{"formula": "wet-chemical oxidation by aqueous H₂O₂ of the Si-Si bond of Si(OH)F-Si on a Si(100)-like edge of a 10-atom Si cage cluster passivated with H", "case": "stepwise oxidation mechanism, 3 additional explicit waters, etchant concentration 1 mol/L", "xc": "PBE0-D3(BJ)/SMD//B3LYP-D4", "remark": "this method missed its lab check", "relative Gibbs energy of the pre-reactive complex (25 °C, separated reactants as zero) [kJ mol⁻¹]": 17.3, "Gibbs free energy of the intermediate (adduct) relative to the separated reactants at 25 °C [kJ mol⁻¹]": 47.8, "Gibbs free energy change from the separate reactants to transition state 2 (Si–O bond formation, Si–Si and O–O bond rupture, H transfer) at 25 °C [kJ mol⁻¹]": 60.3, "Gibbs free energy change from the separated reactants to the product complex at 25 °C [kJ mol⁻¹]": -487.6}
{"formula": "H₃O⁺-assisted hydrolysis of Ga(OH)₂(H₂O)–PH₂ (a cluster mimicking GaP) at the Ga–P bond in water", "case": "no further explicit waters, etchant at 1 mol/L, hydrolysis", "xc": "LC-ωPBE-D3(BJ)/SMD//B3LYP-D4", "remark": "this method missed its lab check; includes the metal's uptake of water; the metal may hold too few waters; with so few waters the separated reactants lie too high, so the etchant seems too reactive", "relative Gibbs energy of the pre-reactive complex (25 °C, separated reactants as zero) [kJ mol⁻¹]": -61.6, "Gibbs energy of the first transition state relative to the separated reactants (2 H transfers, 25 °C) [kJ/mol]": 7.0, "G_rel of the intermediate (bond retained, no new ligand but H₂O on the metal, T = 25 °C, isolated reactants as zero) [kJ mol⁻¹]": -59.3, "Gibbs energy at 25 °C of the second transition state, where the gallium–phosphorus bond breaks, referenced to infinitely separated reactants [kJ mol⁻¹]": -43.2, "Gibbs free energy change from the separated reactants to the product complex at 25 °C [kJ mol⁻¹]": -50.0}
{"formula": "aqueous oxidation of the Si-Si bond of Si(OSiH3)2(SiH3)-SiH3 (a cluster model of silicon under its native oxide) by peracetic acid", "case": "stepwise oxidation mechanism, 3 additional explicit waters, etchant concentration 1 mol/L", "xc": "r2SCAN-D4/SMD//B3LYP-D4", "remark": "this method missed its lab check", "relative Gibbs energy of the pre-reactive complex (25 °C, separated reactants as zero) [kJ mol⁻¹]": 28.8, "ΔG(separated reactants → TS1) for Si-O formation with 3 H transfers at 25 °C [kJ mol⁻¹]": 59.6, "Gibbs free energy of the intermediate (adduct) relative to the separated reactants at 25 °C [kJ mol⁻¹]": 64.2, "ΔG(TS2) vs. separated reactants (Si–O forming, Si–Si and O–O breaking, 25 °C) [kJ mol⁻¹]": 48.4, "Gibbs free energy change from the separated reactants to the product complex at 25 °C [kJ mol⁻¹]": -510.1}
{"formula": "the aqueous cleavage of the Ge-Ge bond of Ge(GeH3)(OH)2-GeH3 (a cluster model of germanium) by water (helped by NH3)", "case": "3 further explicit waters, etchant at 1 mol/L, associative path", "xc": "ωB97M-V/SMD//B3LYP-D4", "remark": "this method missed its lab check", "relative Gibbs energy of the pre-reactive complex (25 °C, separated reactants as zero) [kJ mol⁻¹]": 18.5, "ΔG for forming the first intermediate, an adduct, from the separate reactants at 25 °C [kJ mol⁻¹]": 55.9, "free energy of the second transition state (Ge–Ge bond breaking) with respect to the isolated reactants at 25 °C [kJ mol⁻¹]": 93.0, "ΔG(IM2) relative to isolated reactants (bond cleaved, new group on central atom, T = 25 °C) [kJ mol⁻¹]": 81.6, "Gibbs free energy of TS3 (H transfer) relative to the separated reactants at 25 °C [kJ mol⁻¹]": 105.8, "Gibbs free energy change from the separated reactants to the product complex at 25 °C [kJ mol⁻¹]": 9.5}
{"formula": "aqueous cleavage of the Si-C bond of Si(OH)3-C≡CH (a cluster model of a low-k film, as made or after a plasma) by acid hydrolysis with H3O⁺", "case": "extra explicit waters: 3, etchant: 1 M, mechanism: associative", "xc": "LC-ωPBE-D3(BJ)/SMD//B3LYP-D4", "remark": "this method missed its lab check; probably too high, as the hydronium must stay beside the bond", "relative Gibbs energy of the pre-reactive complex (25 °C, separated reactants as zero) [kJ mol⁻¹]": 32.7, "G(TS1) − G(separated reactants) for Si–O formation at 25 °C [kJ mol⁻¹]": 84.6, "Gibbs free energy of the intermediate (adduct) relative to the separated reactants at 25 °C [kJ mol⁻¹]": 78.0, "free energy of the second transition state (Si–C bond breaking, 3 hydrogen transfers) with respect to the isolated reactants at 25 °C [kJ mol⁻¹]": 155.7, "Gibbs free energy change from the separated reactants to the product complex at 25 °C [kJ mol⁻¹]": -24.9}
{"formula": "the aqueous cleavage of the Si-O bond of Si(NHSiH3)2(OH)-OSiH3 (a cluster model of silicon oxynitride) by water", "case": "3 further explicit waters, in pure water, associative path", "xc": "LC-ωPBE-D3(BJ)/SMD//B3LYP-D4", "remark": "this method missed its lab check", "relative Gibbs energy of the pre-reactive complex (25 °C, separated reactants as zero) [kJ mol⁻¹]": 17.0, "Gibbs free energy of the intermediate (adduct) relative to the separated reactants at 25 °C [kJ mol⁻¹]": 85.0, "Gibbs free energy change from the separated reactants to the product complex at 25 °C [kJ mol⁻¹]": 30.7}
{"formula": "Ge–H oxidation reaction between the germanium model cluster GeH(GeH₃)₂-H and H₂O₂ in water", "case": "3 extra explicit waters, c(etchant) = 1 mol/L, oxidation in one step", "xc": "ωB97M-V/SMD//B3LYP-D4", "remark": "this method missed its lab check", "relative Gibbs energy of the pre-reactive complex (25 °C, separated reactants as zero) [kJ mol⁻¹]": 27.7, "Gibbs free energy change from the separated reactants to the product complex at 25 °C [kJ mol⁻¹]": -336.5}
{"formula": "Ge-Si bond oxidation by H₂O₂(aq) (SiGe under native oxide, cluster model Ge(OSiH₃)(SiH₃)₂-SiH₃)", "case": "stepwise oxidation mechanism, 3 additional explicit waters, etchant concentration 1 mol/L", "xc": "ωB97M-V/SMD//B3LYP-D4", "remark": "this method missed its lab check", "relative Gibbs energy of the pre-reactive complex (25 °C, separated reactants as zero) [kJ mol⁻¹]": 29.7, "G(INT1) − G(separated reactants) at 25 °C with the bond intact [kJ mol⁻¹]": 72.7, "free-energy change at 25 °C from the separated reactants to the second intermediate (in which the bond is broken and the site left vacant) [kJ mol⁻¹]": 65.7, "Gibbs energy of the third transition state relative to the separated reactants (Ge-O forms, O-O breaks and 2 H transfers, 25 °C) [kJ/mol]": 100.6, "Gibbs free energy change from the separated reactants to the product complex at 25 °C [kJ mol⁻¹]": -419.9}
{"formula": "AcOOH-mediated oxidation of the silicon model compound SiHF₂–SiH₃ at its Si–Si bond in water", "case": "stepwise oxidation mechanism, 3 additional explicit waters, etchant concentration 1 mol/L", "xc": "r2SCAN-D4/SMD//B3LYP-D4", "remark": "this method missed its lab check", "relative Gibbs energy of the pre-reactive complex (25 °C, separated reactants as zero) [kJ mol⁻¹]": 22.6, "Gibbs free energy of the intermediate (adduct) relative to the separated reactants at 25 °C [kJ mol⁻¹]": 21.9, "Gibbs energy of the second transition state relative to the separated reactants (2 Si-O bonds form, Si-Si breaks and O-O breaks, 25 °C) [kJ/mol]": 8.5, "Gibbs free energy change from the separated reactants to the product complex at 25 °C [kJ mol⁻¹]": -516.3}
{"formula": "F⁻-induced Sn–O bond scission in the SnO₂ model cluster Sn(OH)₃-OSn(OH)₃ in water", "case": "4 additional explicit waters, etchant concentration 1 mol/L, via initial coordination of the entering group to the metal", "xc": "ωB97M-V/SMD//B3LYP-D4", "remark": "this method missed its lab check; includes the metal's uptake of water; the metal may hold too few waters; forms with a further bridge, which can be much lower, were left out", "relative Gibbs energy of the pre-reactive complex (25 °C, separated reactants as zero) [kJ mol⁻¹]": -86.1, "ΔG(separated reactants → TS1) for Sn-F formation with 2 H transfers at 25 °C [kJ mol⁻¹]": -37.3, "relative Gibbs energy of intermediate 1 (bond intact, new group other than H2O on the metal center, 25 °C, separated reactants = 0) [kJ mol⁻¹]": -67.2, "free energy of the second transition state (2 hydrogen transfers) with respect to the isolated reactants at 25 °C [kJ mol⁻¹]": -61.5, "G(INT2) − G(separated reactants) at 25 °C (bond intact, new non-aqua ligand on the metal) [kJ mol⁻¹]": -106.4, "G_rel of the 3rd TS (Sn-O bond-breaking step, T = 25 °C, zero at isolated reactants) [kJ mol⁻¹]": -63.5}
{"formula": "splitting in aqueous solution, by the F⁻ anion with the NH₄⁺ cation, of the Si–N bond in the Si(NHSiH₃)₂F-NHSiH₃ cluster used to model silicon nitride", "case": "3 extra explicit H2O, [preassociated etchant] = 1 M, associative mechanism", "xc": "ωB97M-V/SMD//B3LYP-D4", "remark": "this method missed its lab check", "relative Gibbs energy of the pre-reactive complex (25 °C, separated reactants as zero) [kJ mol⁻¹]": 23.6, "G(TS1) − G(separated reactants) for Si–F formation at 25 °C [kJ mol⁻¹]": 42.7, "ΔG for forming the first intermediate, an adduct, from the separate reactants at 25 °C [kJ mol⁻¹]": 4.4, "Gibbs free energy of the second transition state (H transfer) relative to the separated reactants at 25 °C [kJ mol⁻¹]": 25.5, "second-intermediate free energy referenced to the free reactants (adduct, 25 °C) [kJ mol⁻¹]": 18.8, "G_rel of the 3rd TS (Si-N bond-breaking step, T = 25 °C, zero at isolated reactants) [kJ mol⁻¹]": 34.2}
{"formula": "the aqueous cleavage of the Si-N bond of SiH-NH at a corner of the cage Si4(NH)6, whose other corners bear H (a cluster model of silicon nitride) by HF2⁻", "case": "3 further explicit waters, etchant at 1 mol/L, associative path", "xc": "ωB97M-V/SMD//B3LYP-D4", "remark": "this method missed its lab check", "relative Gibbs energy of the pre-reactive complex (25 °C, separated reactants as zero) [kJ mol⁻¹]": 28.7, "G(TS1) − G(separated reactants) for Si–F formation at 25 °C [kJ mol⁻¹]": 33.5, "Gibbs free energy of the intermediate (adduct) relative to the separated reactants at 25 °C [kJ mol⁻¹]": -26.1, "Gibbs free energy change from the separated reactants to the product complex at 25 °C [kJ mol⁻¹]": -90.8}
{"formula": "the aqueous cleavage of the Si-N bond of Si(OH)3-N(CH3)2 (a cluster model of SiCN) by HF", "case": "3 further explicit waters, etchant at 1 mol/L, associative path", "xc": "PBE0-D3(BJ)/SMD//B3LYP-D4", "remark": "this method missed its lab check", "relative Gibbs energy of the pre-reactive complex (25 °C, separated reactants as zero) [kJ mol⁻¹]": -20.2, "G(TS1) − G(separated reactants) for Si–F formation at 25 °C [kJ mol⁻¹]": -0.2, "Gibbs free energy of the intermediate (adduct) relative to the separated reactants at 25 °C [kJ mol⁻¹]": -47.1, "Gibbs free energy of TS2 (Si–N bond cleavage with H transfer) relative to the separated reactants at 25 °C [kJ mol⁻¹]": -31.1, "Gibbs free energy change from the separated reactants to the product complex at 25 °C [kJ mol⁻¹]": -77.7}
{"formula": "the aqueous oxidation of the Si-H bond of Si(OSiH3)3-H (a cluster model of silicon's native oxide) by H2O2 with HCl", "case": "3 further explicit waters, etchant at 1 mol/L, its parts already together, multistep oxidation", "xc": "LC-ωPBE-D3(BJ)/SMD//B3LYP-D4", "remark": "this method missed its lab check", "relative Gibbs energy of the pre-reactive complex (25 °C, separated reactants as zero) [kJ mol⁻¹]": 39.1, "Gibbs free energy of the intermediate (adduct) relative to the separated reactants at 25 °C [kJ mol⁻¹]": 91.2, "G_rel of TS2 (H–O formation, Si–H and O–O scission, 25 °C, zero at isolated reactants) [kJ mol⁻¹]": 137.3, "Gibbs free energy change from the separated reactants to the product complex at 25 °C [kJ mol⁻¹]": -436.3}
{"formula": "wet-etch step in which aqueous F⁻ together with NH₄⁺ breaks the Si-O bond of SiF₃-OSi(OH)₃ (cluster model for SiO₂)", "case": "3 extra explicit H2O, [preassociated etchant] = 1 M, associative mechanism", "xc": "LC-ωPBE-D3(BJ)/SMD//B3LYP-D4", "remark": "this method missed its lab check", "relative Gibbs energy of the pre-reactive complex (25 °C, separated reactants as zero) [kJ mol⁻¹]": 11.3, "G(TS1) − G(separated reactants) for Si–F formation at 25 °C [kJ mol⁻¹]": 16.2, "ΔG for forming the first intermediate, an adduct, from the separate reactants at 25 °C [kJ mol⁻¹]": -34.5, "Gibbs energy at 25 °C of the second transition state, where the silicon–oxygen bond forms, referenced to infinitely separated reactants [kJ mol⁻¹]": -10.9, "second-intermediate free energy referenced to the free reactants (adduct, 25 °C) [kJ mol⁻¹]": -28.3, "Int3 adduct free energy vs. free reactants (25 °C) [kJ mol⁻¹]": 1.9}
{"formula": "F⁻-induced Si–O bond scission in the SiO₂ model cluster Si(OH)F₂-OSiH₃ in water", "case": "no further explicit waters, etchant at 1 mol/L, associative path", "xc": "ωB97M-V/SMD//B3LYP-D4", "remark": "this method missed its lab check; with so few waters the separated reactants lie too high, so the etchant seems too reactive", "relative Gibbs energy of the pre-reactive complex (25 °C, separated reactants as zero) [kJ mol⁻¹]": -59.6, "G_rel of the Si–F bond-forming, H-transfer transition state TS1 (25 °C, zero at separated reactants) [kJ mol⁻¹]": -33.6, "Gibbs free energy of the intermediate (adduct) relative to the separated reactants at 25 °C [kJ mol⁻¹]": -96.4, "Gibbs free energy of TS2 (Si–O bond cleavage with H transfer) relative to the separated reactants at 25 °C [kJ mol⁻¹]": -3.1, "Gibbs free energy change from the separated reactants to the product complex at 25 °C [kJ mol⁻¹]": -51.4}
{"formula": "aqueous wet-etch step in which water, with help from NH₃, breaks the Si-O bond of the low-k OSG model Si(OSiH₃)₂(CH₃)-OSiH₃", "case": "extra explicit waters: 3, etchant: 1 M, mechanism: associative", "xc": "PBE0-D3(BJ)/SMD//B3LYP-D4", "remark": "this method missed its lab check", "relative Gibbs energy of the pre-reactive complex (25 °C, separated reactants as zero) [kJ mol⁻¹]": 31.3, "G_rel of the Si–O bond-forming, H-transfer transition state TS1 (25 °C, zero at separated reactants) [kJ mol⁻¹]": 67.4, "Gibbs free energy of the intermediate (adduct) relative to the separated reactants at 25 °C [kJ mol⁻¹]": 58.4, "Gibbs energy at 25 °C of the second transition state, where the silicon–oxygen bond breaks, referenced to infinitely separated reactants [kJ mol⁻¹]": 75.1, "Gibbs free energy change from the separated reactants to the product complex at 25 °C [kJ mol⁻¹]": 19.8}
{"formula": "reaction of the silicon oxynitride model cluster Si(NH₂)(OH)₂-OSiH₃ with HF in water to break the Si–O bond", "case": "extra explicit waters: 3, etchant: 1 M, mechanism: associative", "xc": "ωB97M-V/SMD//B3LYP-D4", "remark": "this method missed its lab check", "relative Gibbs energy of the pre-reactive complex (25 °C, separated reactants as zero) [kJ mol⁻¹]": 5.8, "G(TS1) − G(separated reactants) for Si–F formation at 25 °C [kJ mol⁻¹]": 10.8, "ΔG for forming the first intermediate, an adduct, from the separate reactants at 25 °C [kJ mol⁻¹]": -44.2, "Gibbs energy at 25 °C of the second transition state, where the silicon–oxygen bond forms, referenced to infinitely separated reactants [kJ mol⁻¹]": 1.3, "second-intermediate free energy referenced to the free reactants (adduct, 25 °C) [kJ mol⁻¹]": -4.5, "Gibbs free energy change at 25 °C from the separated reactants to the third transition state (3 H transfers) [kJ mol⁻¹]": 31.3}
{"formula": "NH₃-mediated Si–N bond cleavage in the Si(NH₂)₃-N(SiH₃)₂ cluster model of SiN_x in water", "case": "extra explicit waters: 3, etchant: 1 M, mechanism: associative", "xc": "PBE0-D3(BJ)/SMD//B3LYP-D4", "remark": "this method missed its lab check", "relative Gibbs energy of the pre-reactive complex (25 °C, separated reactants as zero) [kJ mol⁻¹]": 15.0, "G_rel of the Si–O bond-forming, H-transfer transition state TS1 (25 °C, zero at separated reactants) [kJ mol⁻¹]": 88.0, "ΔG for forming the first intermediate, an adduct, from the separate reactants at 25 °C [kJ mol⁻¹]": 3.8, "second-intermediate free energy referenced to the free reactants (adduct, 25 °C) [kJ mol⁻¹]": 64.6, "Gibbs energy ΔG at 25 °C of transition state 3 (silicon–nitrogen bond cleavage accompanied by hydrogen transfer) referenced to infinitely separated reactants [kJ mol⁻¹]": 112.4, "Gibbs free energy change from the separated reactants to the product complex at 25 °C [kJ mol⁻¹]": 23.8}
{"formula": "oxidation of the Si–H bond in SiHF₂-H by H₂O₂ in aqueous solution", "case": "stepwise oxidation mechanism, 3 additional explicit waters, etchant concentration 1 mol/L", "xc": "ωB97M-V/SMD//B3LYP-D4", "remark": "this method missed its lab check", "relative Gibbs energy of the pre-reactive complex (25 °C, separated reactants as zero) [kJ mol⁻¹]": 22.4, "G_rel of the Si–O bond-forming, H-transfer transition state TS1 (25 °C, zero at separated reactants) [kJ mol⁻¹]": 37.1, "Gibbs free energy of the intermediate (adduct) relative to the separated reactants at 25 °C [kJ mol⁻¹]": 30.9, "Gibbs energy of the second transition state relative to the separated reactants (Si-O forms, H-O forms, Si-H breaks, O-O breaks and H transfer, 25 °C) [kJ/mol]": 84.7, "Gibbs free energy change from the separated reactants to the product complex at 25 °C [kJ mol⁻¹]": -437.8}
{"formula": "the aqueous oxidation of the Si-H bond of Si(BH3⁻)(SiH3)(OH)-H (a cluster model of silicon with boron) by HO2⁻", "case": "3 further explicit waters, etchant at 1 mol/L, multistep oxidation", "xc": "DLPNO-CCSD(T)/CBS//B3LYP-D4 plus ωB97M-V/SMD solvation", "remark": "this method missed its lab check; continuum solvation is poor at so high a charge", "relative Gibbs energy of the pre-reactive complex (25 °C, separated reactants as zero) [kJ mol⁻¹]": 17.2, "G(TS1) − G(separated reactants) for Si–O formation at 25 °C [kJ mol⁻¹]": 46.9, "Gibbs free energy of the intermediate (adduct) relative to the separated reactants at 25 °C [kJ mol⁻¹]": 43.5, "ΔG‡ of TS2 for H transfer with O–H formation, Si–H cleavage and O–O cleavage at 25 °C, measured from the separated reactants [kJ mol⁻¹]": 85.0, "Gibbs free energy change from the separated reactants to the product complex at 25 °C [kJ mol⁻¹]": -429.5}
{"formula": "the aqueous cleavage of the Si-N bond of Si(NH2)3-NHBH2 (a cluster model of SiBN) by water", "case": "3 further explicit waters, in pure water, associative path", "xc": "ωB97M-V/SMD//B3LYP-D4", "remark": "this method missed its lab check", "relative Gibbs energy of the pre-reactive complex (25 °C, separated reactants as zero) [kJ mol⁻¹]": 14.7, "G(TS1) − G(separated reactants) for Si–O formation at 25 °C [kJ mol⁻¹]": 78.4, "ΔG for forming the first intermediate, an adduct, from the separate reactants at 25 °C [kJ mol⁻¹]": -9.2, "free energy of the second transition state (Si–O bond formation and hydrogen transfer) with respect to the isolated reactants at 25 °C [kJ mol⁻¹]": 73.0, "second-intermediate free energy referenced to the free reactants (adduct, 25 °C) [kJ mol⁻¹]": -9.9, "Gibbs energy ΔG at 25 °C of transition state 3 (silicon–nitrogen bond cleavage accompanied by hydrogen transfer) referenced to infinitely separated reactants [kJ mol⁻¹]": 67.5}
{"formula": "aqueous cleavage of the Ge-H bond of GeH(GeH3)2-H (a cluster model of germanium) by OH⁻ with N(CH3)4⁺", "case": "1 M pre-complexed etchant, +3 explicit H2O, direct reaction, no adduct formed", "xc": "ωB97M-V/C-PCM//B3LYP-D4", "remark": "this method missed its lab check", "relative Gibbs energy of the pre-reactive complex (25 °C, separated reactants as zero) [kJ mol⁻¹]": 34.8, "free energy at 25 °C of the bond-cleaved intermediate with a new group on the centre, relative to the isolated reactants [kJ mol⁻¹]": 106.9, "Gibbs free energy change from the separated reactants to the product complex at 25 °C [kJ mol⁻¹]": 14.0}
{"formula": "aqueous wet-etch step in which water, with help from NH₃, breaks the Si-C bond of the low-k OSG model SiF₃-CH₃", "case": "extra explicit waters: 3, etchant: 1 M, mechanism: associative", "xc": "PBE0-D3(BJ)/SMD//B3LYP-D4", "remark": "this method missed its lab check", "relative Gibbs energy of the pre-reactive complex (25 °C, separated reactants as zero) [kJ mol⁻¹]": 31.2, "G_rel of the Si–O bond-forming, H-transfer transition state TS1 (25 °C, zero at separated reactants) [kJ mol⁻¹]": 39.0, "Gibbs free energy of the intermediate (adduct) relative to the separated reactants at 25 °C [kJ mol⁻¹]": -9.1, "Gibbs energy of the second transition state relative to the separated reactants (Si-O forms, Si-C breaks and H transfer, 25 °C) [kJ/mol]": 131.2, "Gibbs free energy change from the separated reactants to the product complex at 25 °C [kJ mol⁻¹]": -105.7}
{"formula": "the aqueous cleavage of the Ti-N bond of Ti(OH)3-NHTi(OH)3 (a cluster model of the oxidised surface of a nitride of Ti) by HF", "case": "3 further explicit waters, etchant at 1 mol/L, a path on which the metal first binds the new group", "xc": "r2SCAN-D4/SMD//B3LYP-D4", "remark": "this method missed its lab check; includes the metal's uptake of water; the metal may hold too few waters; forms with a further bridge, which can be much lower, were left out", "relative Gibbs energy of the pre-reactive complex (25 °C, separated reactants as zero) [kJ mol⁻¹]": -37.7, "G(TS1) − G(separated reactants) for Ti–F formation at 25 °C [kJ mol⁻¹]": -25.6, "G(intermediate) − G(separated reactants) at 25 °C (bond intact, new non-aqua ligand on the metal) [kJ mol⁻¹]": -52.3, "Gibbs energy at 25 °C of the second transition state, where the titanium–nitrogen bond breaks, referenced to infinitely separated reactants [kJ mol⁻¹]": -36.7, "Gibbs free energy change from the separated reactants to the product complex at 25 °C [kJ mol⁻¹]": -115.5}
{"formula": "H₃PO₄-mediated Si–N bond cleavage in the Si(NH₂)₂(OH)-N(SiH₃)₂ cluster model of SiN_x in water", "case": "extra explicit waters: 3, etchant: 1 M, mechanism: associative", "xc": "PBE0-D3(BJ)/SMD//B3LYP-D4", "remark": "this method missed its lab check", "relative Gibbs energy of the pre-reactive complex (25 °C, separated reactants as zero) [kJ mol⁻¹]": -13.7, "G(TS1) − G(separated reactants) for Si–O formation at 25 °C [kJ mol⁻¹]": -1.4, "ΔG for forming the first intermediate, an adduct, from the separate reactants at 25 °C [kJ mol⁻¹]": -27.5, "Gibbs free energy of the second transition state (H transfer) relative to the separated reactants at 25 °C [kJ mol⁻¹]": -2.5, "second-intermediate free energy referenced to the free reactants (adduct, 25 °C) [kJ mol⁻¹]": -17.6, "G_rel of the 3rd TS (Si-N bond-breaking step, T = 25 °C, zero at isolated reactants) [kJ mol⁻¹]": -11.2}
{"formula": "Ga(OH)₂(H₂O)-AsH₂ + H₂O₂ reaction in water (Ga–As bond oxidation, cluster model of GaAs)", "case": "stepwise oxidation mechanism, 2 additional explicit waters, etchant concentration 1 mol/L", "xc": "ωB97M-V/SMD//B3LYP-D4", "remark": "this method missed its lab check; includes the metal's uptake of water; the metal may hold too few waters", "relative Gibbs energy of the pre-reactive complex (25 °C, separated reactants as zero) [kJ mol⁻¹]": 0.8, "Gibbs energy of the intermediate relative to the separated reactants (with the bond whole and no new group other than water on the metal after the oxidant has split, 25 °C) [kJ/mol]": -278.0, "Gibbs energy of the second transition state relative to the separated reactants (Ga-O forms and Ga-As breaks, 25 °C) [kJ/mol]": -265.5, "Gibbs free energy change from the separated reactants to the product complex at 25 °C [kJ mol⁻¹]": -315.7}
{"formula": "aqueous cleavage of the Ga-N bond of Ga(OH)2(H2O)-NHGa(OH)2(H2O) (a cluster model of GaN) by H2O2 (keeping its O-O bond)", "case": "3 additional explicit waters, etchant concentration 1 mol/L, via initial coordination of the entering group to the metal", "xc": "r2SCAN-D4/SMD//B3LYP-D4", "remark": "this method missed its lab check; includes the metal's uptake of water; the metal may hold too few waters; forms with a further bridge, which can be much lower, were left out", "relative Gibbs energy of the pre-reactive complex (25 °C, separated reactants as zero) [kJ mol⁻¹]": -16.3, "G_rel of the Ga–O bond-forming, H-transfer transition state TS1 (25 °C, zero at separated reactants) [kJ mol⁻¹]": 13.2, "G(intermediate) − G(separated reactants) at 25 °C (bond intact, new non-aqua ligand on the metal) [kJ mol⁻¹]": -12.3, "Gibbs energy at 25 °C of the second transition state, where the gallium–nitrogen bond breaks, referenced to infinitely separated reactants [kJ mol⁻¹]": 52.6, "Gibbs free energy change from the separated reactants to the product complex at 25 °C [kJ mol⁻¹]": -25.2}
{"formula": "hydrolysis of TaO(OH)₂–OTaO(OH)₂ (a cluster mimicking Ta₂O₅) at the Ta–O bond promoted by NH₃(aq)", "case": "explicit solvation by 3 extra waters, 1 molar etchant, hydrolytic mechanism", "xc": "ωB97M-V/SMD//B3LYP-D4", "remark": "this method missed its lab check; includes the metal's uptake of water; the metal may hold too few waters; forms with a further bridge, which can be much lower, were left out", "relative Gibbs energy of the pre-reactive complex (25 °C, separated reactants as zero) [kJ mol⁻¹]": -92.1, "Gibbs free energy change from the separated reactants to the product complex at 25 °C [kJ mol⁻¹]": -27.6}
{"formula": "aqueous reaction Si(NH₂)F₂-NH₂ + OH⁻ (Si–N scission, SiN_x cluster model)", "case": "extra explicit waters: 3, etchant: 1 M, mechanism: associative", "xc": "PBE0-D3(BJ)/SMD//B3LYP-D4", "remark": "this method missed its lab check", "relative Gibbs energy of the pre-reactive complex (25 °C, separated reactants as zero) [kJ mol⁻¹]": 31.1, "G_rel of the Si–O bond-forming, H-transfer transition state TS1 (25 °C, zero at separated reactants) [kJ mol⁻¹]": 43.9, "ΔG for forming the first intermediate, an adduct, from the separate reactants at 25 °C [kJ mol⁻¹]": -33.8, "Gibbs free energy of the second transition state (H transfer) relative to the separated reactants at 25 °C [kJ mol⁻¹]": -15.5, "second-intermediate free energy referenced to the free reactants (adduct, 25 °C) [kJ mol⁻¹]": -22.3, "Gibbs energy ΔG at 25 °C of transition state 3 (silicon–nitrogen bond cleavage accompanied by hydrogen transfer) referenced to infinitely separated reactants [kJ mol⁻¹]": -10.2}
{"formula": "Si–O bond cleavage in Si(OH)₂F-OSiH₃ (a cluster model of SiO₂) by OH⁻ in aqueous solution", "case": "extra explicit waters: 3, etchant: 1 M, mechanism: associative", "xc": "ωB97M-V/C-PCM//B3LYP-D4", "remark": "this method missed its lab check", "relative Gibbs energy of the pre-reactive complex (25 °C, separated reactants as zero) [kJ mol⁻¹]": -29.2, "ΔG(separated reactants → TS1) for Si-O formation with 2 H transfers at 25 °C [kJ mol⁻¹]": 17.1, "Gibbs free energy of the intermediate (adduct) relative to the separated reactants at 25 °C [kJ mol⁻¹]": -31.6, "Gibbs energy at 25 °C of the second transition state, where the silicon–oxygen bond breaks, referenced to infinitely separated reactants [kJ mol⁻¹]": 1.8, "Gibbs free energy change from the separated reactants to the product complex at 25 °C [kJ mol⁻¹]": -30.6}
{"formula": "aqueous-phase reaction of H2O with Si(OH)₃-SiH₃ (Si cluster model) that breaks the Si-Si bond", "case": "associative mechanism, in pure water, 2 extra water molecules treated explicitly", "xc": "r2SCAN-D4/SMD//B3LYP-D4", "remark": "this method missed its lab check", "relative Gibbs energy of the pre-reactive complex (25 °C, separated reactants as zero) [kJ mol⁻¹]": 8.8, "ΔG for forming the first intermediate, an adduct, from the separate reactants at 25 °C [kJ mol⁻¹]": 81.1, "second-intermediate free energy referenced to the free reactants (adduct, 25 °C) [kJ mol⁻¹]": 61.6, "Gibbs energy of the third transition state relative to the separated reactants (Si-Si breaks, 25 °C) [kJ/mol]": 88.0, "Gibbs free energy change from the separated reactants to the product complex at 25 °C [kJ mol⁻¹]": -99.8}